DFT results

ThCl4 (I41/a), at 300 K; r2SCAN+rVV10; a-axis phonon thermal conductivity κph: 1.5 W/m·K; lattice thermal conductivity κl in the b direction: 1.5 W/m·K; κL along c: 2.8 W/m·K